formula & space group & case & theory & remark & result \\
\hline
clean (111) surface of copper & - & reaction EtOH → OEt* + H* (by O-H scission; EtOH = ethanol), 0.88 nm² cell & r2SCAN+rVV10 & - & Bader partial charge on the reacting Cu atom in the transition-state structure 0.18 e; Bader partial charge on the reacting O atom in the transition-state structure -1.08 e; Bader partial charge on the reacting H atom in the transition-state structure 0.10 e \\
ZnInGaO4 & R3m & N on O's site, ordered model, (3 Ga + 1 Zn)-coordinated O site, neutral, 1 unpaired electron, 1e20 defects/cm³, averaged over directions & PBEsol (partly with r2SCAN force constants) + T-matrix and Boltzmann transport & the same calculation in r2SCAN missed its lab check; leaves out scattering by the defect's spin or reorientation; the real, disordered material conducts heat much less well; probably a little high, from the phonon mesh & decrease in the lattice contribution to the thermal conductivity at 300 K 3.7 %; defect-induced thermal resistivity at 300 K 1.6 m K/kW \\
RuAl (ruthenium aluminide) & Pm$\bar{3}$m, #221 & mode I cleavage on (100), cut between atomic planes 1.49 Å apart, with Ru outermost on one side and Al on the other & r2SCAN & r2SCAN probably overstates the clean faces' magnetism & cleavage stress σ at an opening of 0.15 Å (unrelaxed) 17.3 GPa; cleavage stress σ at an opening of 0.3 Å (unrelaxed) 28.6 GPa; cleavage stress σ at an opening of 0.45 Å (unrelaxed) 35.1 GPa; cleavage stress σ at an opening of 0.6 Å (unrelaxed) 36.8 GPa; cleavage stress σ at an opening of 0.67 Å (unrelaxed) 37.0 GPa; cleavage stress σ at an opening of 0.8 Å (unrelaxed) 36.3 GPa \\
substitutional Ni at the Mo site 4.6 Å below the Mo/Si-terminated (110) surface of tetragonal MoSi$_{2}$ & - & - & rev-vdW-DF2 & this method missed its lab check on pure metals & substitutional incorporation energy of Ni from its ferromagnetic elemental solid, with the displaced Mo placed in solid Mo 2.10 eV \\
H loss from cyclo[C(CH$_{2}$CH$_{3}$)CH$_{2}$CH$_{2}$CH$_{2}$CH$_{2}$CH]* to the surface, giving cyclo[C(CH$_{2}$CH$_{3}$)CH$_{2}$CH$_{2}$CH$_{2}$CHCH]* + H*, on Mo(110) & - & - & RPBE//rev-vdW-DF2 & not checked against measurements & reaction energy with each species adsorbed separately -0.34 eV \\
interstitial O$_{2}$ in amorphous InGaZnO_x (In:Ga:Zn = 3:1:2) & - & at a site beside a void where it rests at charge 0 as a triplet O2 molecule, with O bonded to Zn at 2.48 Å, and O bonded to In at 2.46 Å & HSE06 (relaxed in HSE06) & a learned potential made the glass; not checked against measurements, and a related check on crystals missed; one site in one model & transition level ε(0/2−) measured down from the CBM 0.74 eV \\
InP (indium phosphide) & F$\bar{4}$3m, #216 & hydrogen interstitial at the P-core 90-degree Shockley partial, Burgers vector 1/6⟨112⟩, line along ⟨110⟩, glide plane (111), core structure: glide set, with the double-period reconstruction, one defect per 16.7 Å of line & HSE06 on r2SCAN geometries & not checked against measurements & lowest-formation-energy charge state in the dislocation core, E$_{F}$ at midgap -1 e; equilibrium charge state q in the bulk for E$_{F}$ = E$_{VBM}$ + E$_{g}$/2 1 e; Fermi level above the bulk VBM at which the defect in the bulk changes between charge states +1 and -1 1.33 eV \\
pre-reactive complex in the gas-phase reaction of MoOF$_{4}$ with SiH$_{3}$OH to give MoO(OSiH$_{3}$)F$_{3}$ and HF & - & singlet; second reactant: a molecular model of a lone silanol, in its smallest model; surface modeled: silica & ωB97M-V//ωB97X-D3(BJ) & not checked against measurements & 298 K enthalpy referenced to the isolated reactants -65.0 kJ mol⁻¹ \\
Nb (niobium) & Im$\bar{3}$m, #229 & freestanding (100) thin film (t = 1.83 nm), 11 atomic layers, 300 K, current along [001] & PBEsol on rescaled r2SCAN geometries & not checked against measurements & ballistic conductance per unit width for a Fermi level shift of -0.2 eV 36.8 G₀/nm; ballistic conductance per unit width for a Fermi level shift of -0.1 eV 34.0 G₀/nm; ballistic conductance per unit width for a Fermi level shift of +0.1 eV 25.0 G₀/nm; ballistic conductance per unit width for a Fermi level shift of +0.2 eV 22.7 G₀/nm \\
gas-phase dissociation BH2(NMe2) → BH(NMe2) + H & - & - & CCSD(T)//ωB97X-D3(BJ) & not checked against measurements & energy required to break the bond at T = 0 K 4.53 eV \\
polar orthorhombic (Pca21) ZrO$_{2}$ with 12.5% Ce on the cation sites, the dopants filling adjacent cation planes in turn, normal to the b axis & - & stress-free, Zr28Ce4O64 cell, single domain, axis 1 the long one and 3 along the polarization as counted from fluorite & HSE06 & not checked against measurements & piezoelectric charge constant d33 -2.3 pm/V; piezoelectric charge constant d31 -4.0 pm/V; piezoelectric charge constant d32 -2.0 pm/V; piezoelectric charge constant d15 -3.8 pm/V; piezoelectric charge constant d24 8.3 pm/V; thin-film piezoelectric coefficient d33,f along c, substrate-clamped -4.03 pm/V \\
SiHCl$_{3}$(ads) → SiCl$_{3}$(ads) + H(ads) on Si-terminated IrSi(011) (axes b < a < c) & - & - & harmonic transition-state theory on RPBE//rev-vdW-DF2 & the reactant is unbound in this method, so this means little & log₁₀ of the forward rate constant k$_{f}$ (s⁻¹) at 200 °C 10.5; log₁₀ of the forward rate constant k$_{f}$ (s⁻¹) at 300 °C 10.8; log₁₀ of the forward rate constant k$_{f}$ (s⁻¹) at 400 °C 11.0 \\
H-transfer step from adsorbed CH$_{2}$C(O)O to the Ru(10$\bar{1}$5) surface, CH$_{2}$C(O)O* → CHC(O)O* + H* & - & - & rev-vdW-DF2 & not checked against measurements & reaction energy with each species adsorbed separately -0.04 eV \\
clean Si(001)-(2×1) with rebonded SB steps & - & reaction SiH2Cl2(g) → SiHCl2* + H* (dissociative adsorption) at the two atoms of the upper terrace's last dimer (bare Si and bare Si), 4.73 nm² cell & r2SCAN+rVV10 & the steps were kept buckled, though a level form with spins is lower in some methods & r(Si-Si), bond formed, in the product geometry 2.33 Å; new H-Si bond length in the product 1.49 Å \\
monoclinic (P21/c) HfO2 with Ba on 3.12% of the cation sites and compensating vacancies on 1.56% of the O sites & - & stress-free, one quasi-random Hf31BaO63 cell & PBEsol & not checked against measurements & direction-averaged optical permittivity 4.94 \\
isolated neutral He–Cs atom pair & - & lowest electronic state found, head-on collision, by centre-of-mass energy & scalar-relativistic CCSD(T) & not checked against measurements & closest-approach distance at 1000 eV 0.2943 Å \\
pre-reaction complex of the gas-phase addition MoO$_{2}$F$_{2}$ + CH$_{3}$OH → MoO(CH$_{3}$O)(OH)F$_{2}$ & - & singlet & PBE0-D3(BJ)//ωB97X-D3(BJ) & not checked against measurements & 298 K enthalpy referenced to the isolated reactants -55.4 kJ mol⁻¹ \\
β-Si3N4(0001) with 6.0 NH2 and 6.0 NH per nm² & - & band of the symmetric C-H stretch of CH3 bonded to Si (3 modes per cell) at the reacting site after the step N-H* + SiMe3Cl → N-SiMe3* + HCl, 1.5 nm² cell & PBEsol & such values missed their lab check in r2SCAN+rVV10; the product may have lower forms & intensity-weighted band centre (harmonic) 2940 1/cm \\
isolated neutral Be–B atom pair & - & lowest electronic state found, classical scattering by the repulsive part of the potential, by centre-of-mass energy & scalar-relativistic MP2 & not checked against measurements & σ$_{MT}$(E = 100 eV) 0.891 Å²; σ$_{MT}$(E = 300 eV) 0.364 Å²; σ$_{MT}$(E = 1000 eV) 0.115 Å²; σ$_{MT}$(E = 3000 eV) 0.0299 Å² \\
H-adsorbed β-Ga$_{2}$O$_{3}$(010) (rearranged, initially bare, 10.2 atoms/nm²) & - & reaction H(g) → H(surface), 1.37 nm² cell & rev-vdW-DF2//r2SCAN+rVV10 & not checked against measurements; a rebuilt layer, which a real surface needn't reach & ΔE$_{r}$ averaged over coverage from 0 to this value -2.92 eV \\
a-SiO$_{2}$ in the dried state (surface concentration of free OH: 1.4/nm²) with Si sites that are strained and exposed & - & reaction SiHCl3 → SiHCl2* + Cl* (opening one of the surface's Si-O bonds), 1.45 nm² cell, gas at 10 Pa & transition-state theory on ωB97M-V//r2SCAN+rVV10 & r2SCAN+rVV10 missed its lab check on sticking probabilities; one patch of a glass that a learned potential made; the slab has a lower form & k$_{B}$ T² d ln k/dT for the reaction from the adsorbed state at 250 °C 0.38 eV; log10 of the rate constant from the adsorbed state in s⁻¹ at 250 °C 7.8; log10 of the rate constant of the reverse reaction in s⁻¹ at 250 °C 0.9; log10 of the site-normalised forward rate (s⁻¹) at 250 °C, reverse step neglected 1.1 \\
Al3Ni & Pnma & interstitial Al & RPBE + transition-state theory with r2SCAN vibrations & the same calculation in r2SCAN missed its lab check on diffusion in compounds; its lowest form is Al on Ni's site plus Ni interstitial & log10 D$_{d}$ ∥ c (defect diffusivity in cm²/s, T = 300 °C) -6.4 \\
Hf-for-Al substitution at the (10$\bar{1}$0) 180° domain wall of wurtzite-structure AlN & - & the zigzag inversion boundary IDB*, charge +1, one defect per 93 Å² of wall, wall moving held flat & r2SCAN+rVV10 & not checked against measurements & E$_{b}$ of the pristine domain wall (same wall area) 3.109 eV \\
gas-phase dissociative ionization e⁻ + SnCl3(NEtMe) → SnCl3 + NEtMe⁺ (rearranged) + 2 e⁻ & - & - & B2GP-PLYP-D3(BJ)//ωB97X-D3(BJ) & not checked against measurements & thermochemical threshold at 0 K 7.72 eV \\
wurtzite AlN & P63mc & vacancy of N, charge 0, spin 1/2, about Cs symmetry, nucleus: N with 4 Al at 1.88 to 1.90 Å, 3.59 Å from the atom with the most spin, mean of 2 alike & HSE06 & - & nitrogen-14 hyperfine interaction tensor eigenvalue closest to zero 8.05 MHz; intermediate-magnitude principal value of the ¹⁴N hyperfine tensor 8.07 MHz; largest-magnitude principal component of the nitrogen-14 hyperfine interaction 11.3 MHz; core contribution to A$_{iso}$(¹⁴N) -0.82 MHz \\
MoP (molybdenum phosphide) & P$\bar{6}$m2, #187 & freestanding (0001) thin film (t = 1.75 nm), 11 atomic layers, both faces Mo-terminated, with 5.5 N atoms/nm² adsorbed in an ordered layer on the top face, 300 K, current along [11-20] & r2SCAN & not checked against measurements & ballistic conductance per unit width G/W 9.91 G₀/nm; ballistic conductance per unit cross-sectional area 0.439 ×10¹⁵ S/m²; area-normalized ballistic conductance relative to bulk 0.732; (σ/τ)/(σ/τ)_bulk at equal constant τ 0.403; fraction of the adsorbate-free film's ballistic conductance along the same lattice direction 0.794 \\
δ-zirconium dihydride & Fm$\bar{3}$m, #225 & r2SCAN structure & r2SCAN & the lattice has imaginary phonons at 295 K in one or more functionals & resistivity–mean free path product, constant-λ approximation 13.5 ×10⁻¹⁶ Ω m² \\
an isolated pair of neutral Cr and Te atoms & - & lowest electronic state found, relative to the separate atoms & scalar-relativistic LDA & not checked against measurements & two-body interaction energy at 0.3 Å separation 7942.1 eV; two-body interaction energy at 0.35 Å separation 5360.2 eV; two-body interaction energy at 0.4 Å separation 3762.0 eV; two-body interaction energy at 0.45 Å separation 2724.5 eV; two-body interaction energy at 0.5 Å separation 1995.9 eV; two-body interaction energy at 0.6 Å separation 1078.0 eV \\
reaction H$_{3}$PO$_{3}$(g) + e⁻ → PO(OH)$_{2}$⁻(g) + H(g) & - & parent molecule: phosphonic acid & B2GP-PLYP-D3(BJ)//ωB97X-D3(BJ) & not checked against measurements & thermochemical threshold at 0 K 1.54 eV \\
the gas-phase dissociative ionization e⁻ + HiPr-amd → (CH3)2CHNC(CH3)NH⁺ (rearranged) + iPr + 2 e⁻ & - & parent molecule: N,N'-diisopropylacetamidine & PBE0-D3(BJ)//ωB97X-D3(BJ) & - & thermochemical threshold at 0 K 8.97 eV \\
La3Pt4 & R-3 & r2SCAN structure & r2SCAN & - & average Fermi velocity 3.72 ×10⁵ m/s \\
monoclinic hafnium oxide & - & $\mathrm{Mg_{Hf}}$-$\mathrm{V_{O}}$, charge +1, spin 1/2, on the O site with 3 Hf at a mean 2.08 Å, about C1 symmetry, nucleus: Hf with 7 O at 2.04 to 2.26 Å, 4.62 Å from the atom with the most spin & r2SCAN on HSE06 geometries & this charge is never the stable one; the isotropic part lacks core polarization & isotropic hyperfine coupling constant of ¹⁷⁷Hf 3.03 MHz; b(¹⁷⁷Hf) in A∥ = a + 2b 1.11 MHz \\